First-principles data

gas-phase reaction Y(iPr-fmd)3 + NH3 → Y(NH2)(iPr-fmd)2 + HiPr-fmd, iPr-fmd: N,N'-diisopropylformamidinato by transition-state theory on r2SCAN-D4//PBE0-D3(BJ) (remark: not checked against measurements; the saddle lies below the separated products; the barrier from the reactants' complex may be much higher) → base-10 logarithm of the per-molecule reaction rate in s⁻¹ at 200 °C and p(co-reactant) = 100 Pa -1.3, base-10 logarithm of the per-molecule reaction rate in s⁻¹ at 300 °C and p(co-reactant) = 100 Pa 1.1, base-10 logarithm of the per-molecule reaction rate in s⁻¹ at 400 °C and p(co-reactant) = 100 Pa 2.7